Simulation summary

| Formula | Space group | System | Functional | Relative coherence contribution to the lattice thermal conductivity at room temperature (BTE, r2SCAN, one element's mass changed) [%] | 4-phonon to total scattering rate ratio τ_4ph⁻¹/τ_tot⁻¹ for heat-carrying modes with one element's mass rescaled (phonon BTE, r2SCAN, 300 K) [%] | Mean free path Λ50 at which the normalized cumulative κ_lat reaches 0.5 (r²SCAN BTE, one element's mass modified, T = 300 K) [nm] | a-axis lattice thermal conductivity κ_lat at room temperature with mass substitution on one element (r2SCAN, phonon BTE) [W m-1 K-1] | κL along b at room temperature (r2SCAN, phonon BTE, modified mass for one element) [W m-1 K-1] | r²SCAN Boltzmann transport lattice thermal conductivity κ_lat along c at room temperature with an artificial mass for one element [W m-1 K-1] |
|---|---|---|---|---|---|---|---|---|---|
| Cu2 Ge1 S3 Te1 Zn1 | Cm, No. 8 | temperature: 300, mass of: Te, mass: 32.1 | Boltzmann equation in r2SCAN, with Te's mass set to 32.1 | 2.24 | 13.0 | 134.7 | 6.99 | 6.29 | 6.83 |
| Ga2 O7 Si2 | C2/c, No. 15 | temperature: 300, grain: 50, mass of: O, mass: 70.0 | Boltzmann equation in r2SCAN, with O's mass set to 70 | 6.35 | 10.2 | 70.9 | 6.21 | 5.55 | 7.57 |
| strontium indium phosphide (Sr3In2P4) | C2/c, No. 15 | temperature: 300, mass of: In, mass: 69.7 | Boltzmann equation in r2SCAN, with In's mass set to 69.7 | 18.00 | 21.3 | 17.4 | 1.32 | 1.20 | 1.13 |
| TiSi2O6 | C2/c | temperature: 300, mass of: Si, mass: 72.6 | Boltzmann equation in r2SCAN, with Si's mass set to 72.6 | 4.14 | 10.2 | 40.7 | 8.36 | 8.10 | 13.45 |
| chalcopyrite CdSnP2 | - | temperature: 300, mass of: P, mass: 74.9 | Boltzmann equation in r2SCAN+rVV10, with P's mass set to 74.9 | 1.02 | 14.0 | 323.7 | 12.36 | 12.36 | 12.60 |
| barium calcium magnesium phosphide (BaCaMgP2) | Cmc2_1, No. 36 | temperature: 300, mass of: Ba, mass: 40.0 | Boltzmann equation in r2SCAN, with Ba's mass set to 40 | 4.99 | 5.4 | 28.6 | 4.60 | 2.65 | 3.18 |
| Ga4 Hg1 Sb4 Te1 | R3m, No. 160 | temperature: 300, mass of: Hg, mass: 63.9 | Boltzmann equation in r2SCAN+rVV10, with Hg's mass set to 63.9 | 3.36 | 26.5 | 23.2 | 4.99 | 4.99 | 1.94 |
| chalcopyrite LiGaTe2 | - | temperature: 300, grain: 20, mass of: Li, mass: 107.9 | Boltzmann equation in r2SCAN+rVV10, with Li's mass set to 107.9 | 2.88 | 14.6 | 76.7 | 2.50 | 2.50 | 3.01 |
| strontium calcium phosphide (SrCaP2) | P-62m, No. 189 | temperature: 300, grain: 20, mass of: Sr, mass: 40.1 | Boltzmann equation in r2SCAN, with Sr's mass set to 40.1 | 4.00 | 8.0 | 26.7 | 7.47 | 7.47 | 8.23 |
| Cu2 Ga2 S1 Te3 | C2, No. 5 | temperature: 300, mass of: S, mass: 127.6 | Boltzmann equation in r2SCAN, with S's mass set to 127.6 | 1.12 | 12.6 | 100.2 | 8.17 | 7.50 | 7.57 |
| Hg2 P4 Si1 Sn1 | I-4, No. 82 | temperature: 300, mass of: Hg, mass: 24.3 | Boltzmann equation in r2SCAN, with Hg's mass set to 24.3 | 2.39 | 14.2 | 135.0 | 7.23 | 7.23 | 6.80 |
| Cu2 S2 Si1 Te2 Zn1 | Fmm2, No. 42 | temperature: 300, mass of: Te, mass: 32.1 | Boltzmann equation in r2SCAN, with Te's mass set to 32.1 | 2.98 | 14.5 | 107.6 | 4.69 | 4.50 | 4.30 |
| Cu2 Hg1 Se2 Si1 Te2 | Fmm2, No. 42 | temperature: 300, mass of: Hg, mass: 65.0 | Boltzmann equation in r2SCAN+rVV10, with Hg's mass set to 65 | 11.04 | 33.6 | 15.3 | 1.37 | 1.19 | 0.86 |
| LiBaSb | P63/mmc | temperature: 300, mass of: Li, mass: 28.0 | Boltzmann equation in r2SCAN+rVV10, with Li's mass set to 28 | 2.16 | 11.6 | 18.8 | 2.79 | 2.79 | 2.46 |
| InSiSe3 | P-31m | temperature: 300, mass of: In, mass: 27.0 | Boltzmann equation in r2SCAN+rVV10, with In's mass set to 27 | 3.15 | 6.0 | 59.1 | 8.00 | 8.00 | 1.72 |
| LiInS2 | Pna21 | temperature: 300, mass of: Li, mass: 107.9 | Boltzmann equation in r2SCAN, with Li's mass set to 107.9 | 2.25 | 13.9 | 127.3 | 6.06 | 5.32 | 6.31 |
| magnesium beryllium telluride (MgBe2Te3) | Cc, No. 9 | temperature: 300, mass of: Be, mass: 65.4 | Boltzmann equation in r2SCAN+rVV10, with Be's mass set to 65.4 | 1.14 | 8.7 | 118.2 | 10.45 | 9.94 | 10.45 |
| Li6UO6 | R-3m | temperature: 300, mass of: U, mass: 48.0 | Boltzmann equation in r2SCAN, with U's mass set to 48 | 6.29 | 6.9 | 33.3 | 12.83 | 12.83 | 13.31 |
| half-Heusler LaPdBi | - | temperature: 300, mass of: Pd, mass: 27.0 | Boltzmann equation in r2SCAN, with Pd's mass set to 27 | 1.00 | 8.0 | 42.3 | 4.67 | 4.67 | 4.67 |
| sodium antimonide (NaSb) | P2_1/c, No. 14 | temperature: 300, mass of: Na, mass: 1.0 | Boltzmann equation in r2SCAN, with Na's mass set to 1 | 8.78 | 8.0 | 35.6 | 1.08 | 2.35 | 1.12 |
| O8 Si1 Zr3 | P-43m, No. 215 | temperature: 300, grain: 20, mass of: Zr, mass: 47.9 | Boltzmann equation in r2SCAN, with Zr's mass set to 47.9 | 6.66 | 6.0 | 14.8 | 8.32 | 8.32 | 8.32 |
| HgCd4Te5 | R3m | temperature: 300, mass of: Hg, mass: 112.4 | Boltzmann equation in r2SCAN, with Hg's mass set to 112.4 | 6.33 | 36.5 | 61.8 | 2.13 | 2.13 | 2.15 |
| La2MgTiO6 | P21/c | temperature: 300, grain: 20, mass of: La, mass: 40.0 | Boltzmann equation in r2SCAN, with La's mass set to 40 | 14.00 | 7.0 | 29.4 | 6.30 | 5.27 | 6.04 |
| Mg4 Se1 Te3 | P-4m2, No. 115 | temperature: 300, mass of: Mg, mass: 65.4 | Boltzmann equation in r2SCAN+rVV10, with Mg's mass set to 65.4 | 1.09 | 17.3 | 132.7 | 8.70 | 8.70 | 7.24 |
| chalcopyrite CdSiAs2 | - | temperature: 300, mass of: Cd, mass: 24.3 | Boltzmann equation in r2SCAN, with Cd's mass set to 24.3 | 0.67 | 15.2 | 201.1 | 17.36 | 17.36 | 15.19 |
| OsAl2 | I4/mmm | temperature: 300, mass of: Al, mass: 9.0 | Boltzmann equation in r2SCAN, with Al's mass set to 9 | 0.32 | 3.7 | 134.2 | 39.49 | 39.49 | 32.93 |
| bismoclite (BiOCl) | - | temperature: 300, mass of: Cl, mass: 126.9 | Boltzmann equation in r2SCAN+rVV10, with Cl's mass set to 126.9 | 3.74 | 15.5 | 22.2 | 5.29 | 5.29 | 1.17 |
| cadmium zinc sulfide (Cd4ZnS5) | R3m, No. 160 | temperature: 300, mass of: Zn, mass: 200.6 | Boltzmann equation in r2SCAN, with Zn's mass set to 200.6 | 2.04 | 23.3 | 74.8 | 6.47 | 6.47 | 5.42 |
| calcium tungsten oxide (CaWO4) | I4_1/a, No. 88 | temperature: 300, mass of: Ca, mass: 87.6 | Boltzmann equation in r2SCAN, with Ca's mass set to 87.6 | 11.42 | 4.7 | 8.5 | 2.86 | 2.86 | 2.72 |
| As1 Au1 O4 | C2/c, No. 15 | temperature: 300, mass of: O, mass: 300.0 | Boltzmann equation in r2SCAN, with O's mass set to 300 | 4.91 | 22.6 | 14.7 | 2.89 | 1.27 | 2.90 |
| magnesium hafnium oxide (MgHfO3) | R-3, No. 148 | temperature: 300, mass of: Hf, mass: 24.3 | Boltzmann equation in r2SCAN, with Hf's mass set to 24.3 | 3.85 | 5.3 | 41.6 | 13.45 | 13.45 | 12.49 |
| chalcopyrite CdGeP2 | - | temperature: 300, mass of: Cd, mass: 65.4 | Boltzmann equation in r2SCAN, with Cd's mass set to 65.4 | 1.00 | 12.0 | 361.0 | 20.57 | 20.57 | 21.33 |